First-principles data

## unpassivated clean InN(112̄0) surface, reaction Ga(CH3)3(g) → Ga(CH3)2* + CH3* (dissociative adsorption; Ga(CH3)2 goes to the N atom and CH3 to the In atom) at two bonded surface atoms (bare In and bare N), 1.40 nm² cell
transition-state theory on ωB97M-V//r2SCAN+rVV10 results
remark: r2SCAN+rVV10 missed its lab check on barriers; a barrierless path may exist
log₁₀ of the first-order rate constant for reaction from the adsorbed state, in s⁻¹, at 400 °C: 12.2

## 4H-CSi, Nb_{Si}, 4H polytype, charge 0, spin 1/2, on the quasi-cubic site of Si, about C1 symmetry, nucleus: Nb with 4 C at 2.02 to 2.12 Å, part of the defect and with the most spin
HSE06 hybrid DFT results
remark: transition-metal guests' couplings missed their lab check; not fully relaxed; much of the isotropic part may be the PAW potential's error; the PAW potential put a test molecule's isotropic part far off; the orbital term is left out, and may be large
⁹³Nb isotropic hyperfine coupling constant: -134 MHz

## the reaction HCOOH* → HCOO* + H* on Ir(111) precovered with 3.1 acac per nm², 1.61 nm² cell, acac: acetylacetonate
rev-vdW-DF2 results
remark: the layer has a lower arrangement that the search missed; counts from the reactant's rearranged layer; the top may be too high, as its layer is in a higher form than the reactant's; the search may have missed a lower arrangement of the layer
O-H separation at the saddle point for the dissociating bond: 1.25 Å
magnitude of the TS imaginary frequency with the slab atoms held fixed: 838 1/cm
net Bader charge of the adsorbate at the transition state: -0.22 e
zero-point vibrational energy correction to the forward reaction barrier: -0.17 eV

## [Ti(C₂O₄)₃]2− in water, distorted octahedral, singlet, ligand bound by 6 carboxyl O; ligand, in any protonation state: oxalate
ωB97M-V/SMD//B3LYP-D4 with no outer waters results
HOMO energy level (E_HOMO): -10.265 eV
E_LUMO (possibly a diffuse state): -0.684 eV
implicit solvation energy: -608.9 kJ/mol
total dipole moment (COM origin): 0.07 D

## subsurface interstitial H under the ferromagnetic Ni(100) surface, 1.8 H atoms/nm², most stable site 2.15 to 4.3 Å deep
rev-vdW-DF2 results
largest shift in a host atom's position: 0.06 Å
host-lattice strain energy: 0.07 eV

## polar orthorhombic HfO₂ (Pca2₁), V_{O}-Si_{Hf} complex, charge +2, at a 3-fold site of O, C1 symmetry, local vibrational mode: the highest of 2, mainly a stretch of O-Si
RPBE at r2SCAN's lattice results
remark: its lab check passed, but had no case like this; the structure may be metastable in r2SCAN
harmonic vibrational frequency: 822 1/cm

## Ta(110) + 13.0 Cl/nm² (adsorbed on the bare surface), 0.92 nm² cell
RPBE//r2SCAN+rVV10 results
remark: r2SCAN+rVV10 missed its lab check on level shifts
work function: 3.67 eV
work function change relative to the unmodified surface: -0.96 eV

## bulk ZnF2 (P42/mnm), etch reaction ZnF2(s) + en(g) → ZnF2(en)(g) (en = ethylenediamine)
ωB97M-V//r2SCAN+rVV10 results
remark: only r2SCAN+rVV10 has a lab check's verdict
overall energy of reaction per atom etched: 1.09 eV

## pristine InP(110), O atom (bonded to 2 H, and to In of the surface) of intact adsorbed H2O, coverage 0.68 per nm²
r2SCAN ΔSCF on r2SCAN+rVV10 geometries results
remark: its lab check passed, but had no case like this
O 1s BE (vs. E_vac of the adsorbate-free surface, one-point calibration to experiment): 538.29 eV

## W–O bond cleavage in WO₂(OH)-OWO₂OH (a cluster model of WO₃) by HF in aqueous solution, 3 further explicit waters, etchant at 1 mol/L, a path on which the metal first binds the new group
ωB97M-V/SMD//B3LYP-D4 results
remark: this method missed its lab check; the metal has fewer neighbors than in many solids, so may react far more easily than its film; the metal may hold too few waters; ωB97M-V's barriers on metals are below measured ones; forms with a further bridge, which can be much lower, were left out
Gibbs free energy barrier at 25 °C (largest rise from the reactants or any preceding minimum): 56.7 kJ/mol
log₁₀(k_TST/s⁻¹) per bond (25 °C, [etchant] = 1 M): 2.9

## OZn, Co_{Zn}, neutral, 3 unpaired electrons, 1e20 defects/cm³, averaged over directions
HSE06 (partly with r2SCAN force constants) + T-matrix and Boltzmann transport results
remark: the same calculation in r2SCAN missed its lab check; leaves out scattering by the defect's spin or reorientation; the change in the bonds probably reaches beyond the atoms calculated
κph at T = 200 K: 93.2 W/m·K
κph at T = 400 K: 36.8 W/m·K
κph at T = 600 K: 21.8 W/m·K

## interstitial hydrogen in low-density amorphous InGaZnO₄ (4.75 g/cm³), 168-atom sample no. 8, Fermi level at the conduction band minimum, against ½H2
HSE06 hybrid DFT results
remark: a learned potential made the glass; the activation energy is too high, to judge by measurements
formation energy of the most stable site plus percolation barrier for migration, charge +1: 0.46 eV